Computed values

With DFT-HSE06, we obtain for a Cd dopant on an Al site (Cd_Al) in α-Al2O3 (most stable geometry for each charge state) (remark: the supercell may bias an open shell's anisotropy; not checked against measurements) a lowest eigenvalue of the elastic dipole tensor in charge state +1, with the Fermi level at the VBM (positive for lattice expansion) of 14.9 eV, an intermediate principal value of the force dipole tensor (elastic dipole, positive for dilation of the crystal) in the +1 charge state, EF at the valence band top of 14.9 eV and a largest elastic dipole eigenvalue at charge +1, Fermi energy at the valence-band maximum (positive if the lattice expands) of 20.6 eV.
Calculations on the bond-breaking step that turns adsorbed AlFI into adsorbed AlI plus fluorine adatom on Al/Ir-terminated IrAl(110) with r²SCAN+rVV10//rev-vdW-DF2 (remark: the same calculation in rev-vdW-DF2 missed its lab check) yield an activation barrier relative to the adsorbed reactant of 1.09 eV.
With r²SCAN+rVV10, we obtain for initially bare Cu(111), after adsorbing 18.2 N per nm² (0.66 nm² cell) (remark: a rebuilt layer, which a real surface needn't reach; from a provisional projection) a ⟨ICOHP⟩ of intact Cu–Cu back bonds, before modification, surface Cu sites taking up 2 added N of -0.84 eV and a mean ICOHP of remaining copper–copper back bonds after the modification at surface Cu attached to 2 added N of -0.50 eV.
With PBEsol (partly with r²SCAN force constants) + T-matrix and Boltzmann transport, we obtain for a Hf dopant on a Ga site (Hf_Ga) in monoclinic Ga2O3 (q = +1 defects on Ga(oct) sites at 1E20/cm³, excl. free-carrier scattering, directional avg.) (remark: the same calculation in r2SCAN missed its lab check on dopants that give free carriers; the defect's scattering is probably a little low) a κL (300 K, boundary MFP 20 nm) of 5.08 W m-1 K-1, a κL (300 K, boundary MFP 100 nm) of 7.61 W m-1 K-1 and a κL (300 K, boundary MFP 1000 nm) of 11.0 W m-1 K-1.
With r²SCAN+rVV10, we obtain for the reaction BH3(g) → BH2* + H* (dissociative adsorption; BH2 goes to the Sb atom and H to the Si atom) at the two atoms of one dimer (bare Si and bare Sb) on clean Si(001)-2×1 (2.36 nm² cell) (remark: this method missed its lab check on barriers; a higher saddle may lie on the way) an energy of the transition state above the separated reactants of -0.62 eV.
With DFT-HSE06, we obtain for the H–C complex (H_i–C_O) in quartz (O2Si) (P3221, trigonal) (charge 0, spin 1/2, about C1 symmetry, nucleus: O with 2 Si at 1.61 to 1.62 Å, 2.79 Å from the atom with the most spin) an oxygen-17 hyperfine interaction tensor eigenvalue closest to zero of 0.23 MHz, a principal component of A(¹⁷O) with the second-largest magnitude of 0.27 MHz, a ¹⁷O principal hyperfine coupling constant (largest in magnitude) of -10.4 MHz and a core spin-polarisation contribution to A_iso(¹⁷O) of 2.65 MHz.
With r²SCAN-D4//ωB97X-D3(BJ), we obtain for Br⁻ production by DEA to gas-phase GaF2Br with GaF2 as the neutral fragment (remark: not checked against measurements) a thermochemical threshold at 0 K of 0.22 eV.
With TASK on r²SCAN+rVV10 geometries, we obtain for a short-circuited Pt(001)/PbTiO3(001)/Pt(001) capacitor with a tetragonal P4mm film (17 cation planes thick, ending in TiO2, fcc Pt strained to fit the film, abrupt single-domain model, with Nb in place of all the outermost cations at its top interface) (remark: not checked against measurements; such voltages were far off in lab checks, mostly with the wrong sign) an internal bias voltage at zero displacement field (top minus bottom electron barrier height) of -0.18 V.
Calculations on a Ga atom (bonded to 4 O; 2.51 Å from the defect) at interstitial H (charge -1; as a hydroxyl; nearest metals Zn at 2.3 Å, Ga at 2.5 Å, Zn at 2.6 Å, In at 2.8 Å and Zn at 2.9 Å) in In-Ga-Zn oxide (amorphous, 4:2:3 metal atomic ratio) with DFT-r2SCAN (remark: such values missed their lab check; a learned potential made the glass; it may ionize in a larger cell; metals trap two of the electrons, and in HSE06 such forms are almost never as stable as charge +1; includes a lasting rearrangement of the glass) yield a ⁷¹Ga quadrupole coupling C_Q (eQV_zz/h) of 18.1 MHz and an EFG tensor asymmetry of 0.87.
Calculations on the reaction Mo(C6H6)2* → Mo(cyclo[CCHCHCHCHCH])(C6H6)* + H* on Mo(110) precovered with 11.4 O per nm² (surface cell area 1.75 nm²) with harmonic transition-state theory on rev-vdW-DF2 (remark: this method missed its lab check on clean surfaces' barriers; the layer has a lower arrangement that the search missed; the barrier may be too high, as the path starts above the reactants' lowest state; the layer rearranges into a higher form than its reference, and a lower one may exist) yield a log10(sr) at 300 °C, with sr the reactive sticking coefficient without blocking by the layer of 0.0.
With RPBE ΔSCF on r²SCAN+rVV10 geometries, we obtain for a Br atom (in Br3Si; bonded to Si, and to Ni of the surface) of reacted SiBr4 (split into Br3Si (on Ni and Si) and Br (on Si)) on bare NiSi(010), in the setting Pnma, whose b is the shortest axis (coverage 0.89 per nm²) (remark: not checked against measurements; the thin slab distorts; the surface is metastable, as it has a lower form; other products may be lower) a Br 3d5/2 CLS vs. Si-bonded Br in gas-phase SiBr4 (WF of the adsorbate-free surface added) of -2.18 eV.
Calculations on Ru(cyclo[CCHCHCHCH])(CH3)(CO)2 adsorbed on Ru(0001) with rev-vdW-DF2 yield a net QTAIM charge on the adsorbate of -1.00 e, an adsorbate-induced work function change, one adsorbate per 1.59 nm² of -0.29 eV and a maximum harmonic vibrational wavenumber of the adsorbate of 3100 cm^-1.
With rev-vdW-DF2, we obtain for CHCHCHCCH adsorbed on θ-CuAl2(001) with Al termination a net QTAIM charge on the adsorbate of -3.05 e, an adsorbate-induced work function change, one adsorbate per 1.46 nm² of -0.10 eV and a maximum harmonic vibrational wavenumber of the adsorbate of 3009 cm^-1.
With ωB97M-V//ωB97X-D3(BJ), we obtain for the gas-phase dissociative ionization e⁻ + Mo(iPrCp)2H2 → Mo(iPrCp)2H + H⁺ + 2 e⁻ (remark: not checked against measurements) a thermochemical threshold at 0 K of 16.23 eV.
With HSE06 ΔSCF on r²SCAN geometries, we obtain for an In atom (with a share of the trapped electrons; neighbours O at 2.14, 2.21 and 2.26 Å; nearest metal Ga at 3.13 Å; 1.3 Å from the defect) at an O vacancy (charge 0; the missing O was bonded to 2 In and 1 Zn; nearest metals In at 1.3 Å, In at 2.2 Å, Zn at 2.8 Å, Ga at 3.2 Å and In at 3.5 Å) in In-Ga-Zn oxide (amorphous, 3:1:1 metal atomic ratio) (remark: not checked against measurements; a learned potential made the glass; includes a lasting rearrangement of the glass) a ΔBE(In 3d) relative to the In mean in the defect-free film of -0.22 eV.
With r²SCAN+rVV10//rev-vdW-DF2, we obtain for the reaction CH2C* → CHC* + H* on Al/Sc-terminated Al3Sc(111) (remark: the same calculation in rev-vdW-DF2 missed its lab check) an activation barrier relative to the adsorbed reactant of 1.01 eV.